{"compound": "OH-terminated α-cristobalite SiO2(101) with 4.9 single Si-OH groups per nm²", "system": "band of the Hf-O stretch of OH bonded to Hf (mixed with the antisymmetric Hf-O stretch of O bonded to two Hf; one mode per cell) at the reacting site after the step Hf-O-H* + HfCl4 → Hf-O-HfCl3* + HCl (earlier: HfCl4 binds at O-H and loses Cl as HCl, then H2O replaces the grafted group's Cl with OH, releasing HCl (three times)), cell area 1.6 nm²", "method": "DFT (PBEsol)", "remark": "such values missed their lab check in r2SCAN+rVV10; the product may have lower forms; less sure, as it couples to atoms that were held", "harmonic wavenumber [cm-1]": 634}
{"compound": "hydroxylated monoclinic HfO2(-111), with 2.3 terminal OH and 2.3 bridging OH per nm²", "system": "gain peak (mostly the scissor of CH2 bonded to Al and C) in the infrared difference spectrum (after less before, reacting groups only, field normal to the surface, 20 cm-1 line width) of the step O-H* + AlEt3 → O-AlEt2* + C2H6, 1.3 nm² cell", "method": "r2SCAN+rVV10", "remark": "such values missed their lab check in r2SCAN+rVV10; the product may have lower forms", "harmonic wavenumber [cm-1]": 1434}
{"compound": "β-Si3N4(0001) with NH2 and NH coverages of 6.0 and 6.0 nm⁻²", "system": "band of the C-C stretch of CH3 bonded to C (mixed with the rock of CH3 bonded to C; the higher in wavenumber of 2 such; 2 modes per cell) at the reacting site after the step N-H* + Hf(NEtMe)4 → N-Hf(NEtMe)3* + HNEtMe, cell area 1.5 nm²", "method": "DFT (PBEsol)", "remark": "such values missed their lab check in r2SCAN+rVV10; the product may have lower forms", "harmonic wavenumber (intensity-weighted mean) [cm-1]": 1035}
{"compound": "amorphous InGaZnO4 with 6.9 OH per nm²", "system": "band of the O-H stretch of weakly hydrogen-bonded OH bonded to two Zn (one mode per cell) at the reacting site after the step O-H* + O-MoO2Cl* → (O)2MoO2* + HCl (earlier: MoO2Cl2 binds at O-H and loses Cl as HCl), 1.2 nm² cell", "method": "DFT (PBEsol)", "remark": "such values missed their lab check in r2SCAN+rVV10; one small patch, and a learned potential made the glass; the product may have lower forms", "harmonic wavenumber [cm-1]": 3645}
{"compound": "bare p(2x2) Si(100) slab with buckled Si–Si dimers", "system": "band of the skeletal bend at N bonded to two C and Si (mixed with the motion of the slab's own bonds; one mode per cell) at the reacting site after the step HfCp(NMe2)3 → Hf(C5H5)(NMe2)2* + NMe2*, cell area 1.2 nm²", "method": "r2SCAN+rVV10", "remark": "the product may have lower forms", "harmonic wavenumber [cm-1]": 393, "harmonic wavenumber with D in place of H [cm-1]": 338}